DFT results

gaseous GeMe(NH2)3, name: triamino(methyl)germane / binary-encounter-Bethe (BEB) theory on Hartree-Fock orbitals with an ωB97M-V threshold (remark: not checked against measurements) / 70 eV total electron ionisation (EI) cross-section: 13.6 Å² / 100 eV total electron ionisation (EI) cross-section: 13.3 Å² / 200 eV total electron ionisation (EI) cross-section: 10.6 Å² / 500 eV total electron ionisation (EI) cross-section: 6.25 Å² / 1000 eV total electron ionisation (EI) cross-section: 3.79 Å²
amorphous InGaZnO4 (cooled at 3 K/ps), Ga atom (neighbours O at 1.83, 1.88, 1.88 and 1.88 Å; nearest metal In at 3.18 Å; 2.4 Å from the defect) at interstitial H (charge 0; as H on metal; nearest metals Zn at 1.8 Å, Ga at 2.1 Å, Ga at 2.4 Å, Ga at 2.6 Å and Ga at 3.3 Å) / DFT (r2SCAN) (remark: a learned potential made the glass; the structure isn't a minimum in HSE06; this method's Ga and In couplings were 30 to 70% too small in two measured radicals; the isotropic part lacks core polarization; this form is never the stable one in HSE06) / Ga-69 isotropic HFCC: -41.1 MHz / ⁶⁹Ga principal hyperfine coupling (smallest in magnitude): -39.9 MHz / principal ⁶⁹Ga HFCC (middle in magnitude): -40.9 MHz / ⁶⁹Ga HFC tensor principal value of greatest magnitude: -42.7 MHz
an isolated pair of neutral Be and Zn atoms, lowest electronic state found, relative to the separate atoms / scalar-relativistic CCSD(T) (remark: not checked against measurements) / pair potential V(r) at r = 0.1 Å: 8511.7 eV / pair potential V(r) at r = 0.125 Å: 5929.4 eV / pair potential V(r) at r = 0.15 Å: 4312.7 eV / pair potential V(r) at r = 0.2 Å: 2459.4 eV / pair potential V(r) at r = 0.25 Å: 1509.2 eV / pair potential V(r) at r = 0.3 Å: 986.8 eV
aniline adsorbed on α-cristobalite SiO2(101) with 4.9 single silanols per nm², coverage 0.61 per nm², intact / rev-vdW-DF2//r2SCAN+rVV10 (remark: the same calculation in r2SCAN+rVV10 missed its lab check) / adsorption energy, defined as E(adsorbate/surface) − E(surface) − E(free adsorbate): -0.77 eV
polar o-ZrO2 co-doped with cation-site Y (12.5%) and anion-site F (6.25%), zero stress, single Zr28Y4O60F4 SQS, homogeneous polarization switching via Pbcm, O ions crossing the cation planes / DFT (r2SCAN) (remark: not checked against measurements) / polarization reversal barrier: 136.9 meV per formula unit / energy of the switched state relative to the initial state, with the dopant sites unchanged: 2.2 meV per formula unit / P_s along c (ΔP/2): 64.2 μC/cm²
AlN in the amorphous state, reaction Al-N + NH3 → Al-NH2 + H-N of one molecule with one Al-N bond, one representative bond of length 1.9 Å between the attacked Al (bound to 4 N) and the departing N (bound to 4 Al, at 112°, 116° and 121° to the bond) / PBE0-D3(BJ) on r2SCAN+rVV10 geometries (remark: a learned potential made the glass) / theoretical HOMO–LUMO gap at Γ of the initial molecule-free cell: 4.45 eV / theoretical reactant-state energy gap of the cell at the Gamma point (molecule alongside): 4.40 eV
LaScO3 in its perovskite form, monodomain Pnma crystal, T = 0 K, strain clamped at the stress-free state, pseudocubic axes with a ≤ b ≤ c / DFT-PBEsol / static dielectric constant along a: 32.5 / static relative permittivity along the b axis: 31.0 / static permittivity ε_c: 31.0
gaseous AlH(NMe3)⁻, doublet, in loosely held pieces, anion of: hydrido(trimethylamine)aluminium / ωB97X-D3(BJ) (remark: more diffuse functions might bind the anion more; the ion is at best metastable) / ZPE correction: 3.419 eV
β-Ga2O3 (C2/m) with 8.33% Ce occupancy of the Ga sublattice (N_Ce = 3.2×10²¹ cm⁻³), periodic array of neutral dopants, site beside 6 O, at the undoped r2SCAN lattice / DFT (r2SCAN) (remark: the same calculation in HSE06 missed its lab check; dopant states pin the Fermi level, so the carrier count is an estimate) / spin-orbit-induced relative change in m*_opt of the undoped host at equivalent rigid-band electron doping: 0.0 %
TiN(111) covered by a complete O layer continuing the N sublattice, with H on one third of the O atoms, inhibitor layer of trimethoxy(propyl)silane (bound by Si(nPr)(OMe)3 + H* → SiC5H13O2* + CH4O), supercell area of 1.62 nm² / r2SCAN+rVV10 (remark: this method missed its lab check on layers' densities and losses) / reaction energy per added molecule from 0 to 0.6 per nm²: -0.80 eV / reaction energy per added molecule from 0.6 to 1.2 per nm²: -0.98 eV / reaction energy per added molecule from 1.2 to 1.8 per nm²: -0.73 eV / reaction energy per added molecule from 1.8 to 2.5 per nm²: -0.15 eV
3C-SiC (space group F-43m), Al dopant on a Si site adjacent to a B dopant on a Si site, 3C polytype, charge 0, Cs symmetry, local vibrational mode: the only one, mostly of atoms other than the defect's B, in a phonon gap / DFT (r2SCAN) (remark: its lab check passed, but had no case like this) / harmonic vibrational frequency shift on substituting ¹⁰B for the defect's ¹¹B: 2.5 cm^-1
CH3C(O)CHCCH(ads) on the mixed Sc–Si termination of ScSi(010) (unit cell edges c < a < b) / rev-vdW-DF2 (remark: the program warned about an electronic state) / Bader charge on the adsorbate (net): -2.23 e / ΔWF on adsorption, 1.16 nm² per adsorbate: 0.27 eV / highest harmonic vibrational frequency of the adsorbate: 3032 cm^-1
Si3N4 on polar GaN surfaces, Si atom (bonded to 3 N at 1.74 to 1.79 Å and 1 Si at 2.29 Å; 1.5 Å from the defect's centre; 3.4 Å into the amorphous Si3N4 from the interface at the Ga face (0001) of GaN) at an N vacancy (charge +1; 3.7 Å into the amorphous Si3N4 from the interface at the Ga face (0001) of GaN) in a stack / HSE06 ΔSCF (remark: atoms' shifts narrowly missed their lab check; one small model of the interface; includes a wider rearrangement of the stack; the frozen core made Si's shifts 12% too large in test molecules) / Si 2p BE shift (reference: mean peak position inside the amorphous Si3N4, defect absent): -0.59 eV
pair of neutral S and Ca atoms in vacuum, lowest-energy electronic solution found, head-on encounter, energy as E_CM / scalar-relativistic MP2 (remark: not checked against measurements) / r_min at 1 eV: 1.766 Å / r_min at 3 eV: 1.685 Å / r_min at 10 eV: 1.504 Å / r_min at 100 eV: 0.954 Å / r_min at 300 eV: 0.701 Å / r_min at 1000 eV: 0.4493 Å
Ni5 cluster adsorbed on monolayer WSe2 / r2SCAN+rVV10 (remark: this method missed its lab check; reactions weren't searched for, so a lower one may exist) / energy of the configuration with broken surface bonds relative to the lowest-energy intact one: -3.24 eV
gas-phase reaction Sn(NMe2)4 → SnH(NMe2)3 + MeN=CH2 / PBE0-D3(BJ) (remark: not checked against measurements) / ΔH_rxn at 298 K: 102.9 kJ/mol / reaction entropy at 298 K and 1 bar: 188 J/(mol K)
pair of neutral Ga and Ag atoms in vacuum, lowest state identified, spin-unrestricted SCF / scalar-relativistic Hartree-Fock (remark: unlike r2SCAN's) / difference between the numbers of majority- and minority-spin electrons at 0.45 Å: 2 / difference between the numbers of majority- and minority-spin electrons at 1 Å: 4 / difference between the numbers of majority- and minority-spin electrons at 1.4 Å: 2 / difference between the numbers of majority- and minority-spin electrons at 1.5 Å: 2 / difference between the numbers of majority- and minority-spin electrons at 1.6 Å: 2 / difference between the numbers of majority- and minority-spin electrons at 1.8 Å: 2
cubic Y2O3, Ti dopant on an Y site, substitutional site 8a, coordination number 6 with O ligands, mean bond length at the site 2.28 Å / r2SCAN with HSE06 band edges (remark: such peaks were too low in GaN; this method missed its lab check on levels) / luminescence peak if a centre of charge 0 captures a hole radiatively: 2.90 eV
stepped Si(001)-(2×1) with nonrebonded SB steps, H-terminated except at the reaction site, reaction C2H2(g) → C2H2* (addition to dangling bonds; one C atom bonds to each site) at two neighbouring atoms of a step's edge (bare Si and bare Si), surface supercell of 4.73 nm² / RPBE//r2SCAN+rVV10 (remark: r2SCAN+rVV10 missed its lab check on barriers; a spin crossing wasn't calculated) / energy barrier measured from the adsorbed state: -0.03 eV / transition-state energy relative to the separated reactants: -0.35 eV / reverse activation energy: 2.33 eV / overall kinetic barrier (largest cumulative energy climb between any state and a later one): 0.00 eV
gaseous ZrCpMe3⁻, doublet, anion of: (cyclopentadienyl)trimethylzirconium / ωB97X-D3(BJ) / shortest Zr–C bond length (central atom to ligand): 2.315 Å / maximum centre-to-ligand Zr–C distance: 2.627 Å / minimum bond angle θ(C–Zr–C): 90 deg / widest C–Zr–C angle: 117 deg / minimum C–Zr–Cp angle: 108 deg / θ_max(C–Zr–Cp): 144 deg
amorphous Ta2O5 film surface with an areal OH density of 4.7/nm², tetrakis(dimethylamido)hafnium adsorbed on a full inhibitor layer of butanethiol (bound by BuSH + OH* → C4H9S* + H2O; 3.1 per nm²), less one molecule per cell,, supercell area of 1.27 nm² / r2SCAN+rVV10 (remark: not checked against measurements; one patch of a glass that a learned potential made; the slab has a lower form) / molecular E_ads, negative for exothermic adsorption: -1.63 eV
Ga2O3 in the amorphous state, O atom (bonded to 3 Ga at 1.90 to 1.93 Å) (the higher in coupling of 2 such), no defects, quench #2 / r2SCAN with semicore states (remark: such values missed their lab check; a learned potential made the glass) / nuclear quadrupole coupling constant C_Q of ¹⁷O: 6.48 MHz
gas-phase reaction WO2I2 + NH3 → WO2I(NH2) + HI / transition-state theory on ωB97M(2)//PBE0-D3(BJ) (remark: not checked against measurements; the barrier from the reactants' complex may be much higher) / log10 of the pseudo-first-order rate coefficient (s⁻¹) at 200 °C under 100 Pa of the co-reactant: -6.3 / log10 of the pseudo-first-order rate coefficient (s⁻¹) at 300 °C under 100 Pa of the co-reactant: -4.8 / log10 of the pseudo-first-order rate coefficient (s⁻¹) at 400 °C under 100 Pa of the co-reactant: -3.6
clean α-Al2O3(0001), F atom (bonded to W; one of 4 alike) of intact adsorbed WF6, surface coverage 0.73 nm⁻² / HSE06 ΔSCF on r2SCAN+rVV10 geometries (remark: its lab check passed, but had no case like this; partly dissociated, with a bond stretched by over 18%; at best metastable, as a reacted form is lower; a bond of the surface opens; less sure, as electrons probably drifted into a level that the hole pulls down) / F 1s binding energy (referenced to the vacuum level of the adsorbate-free surface, calibrated to one measured line): 690.68 eV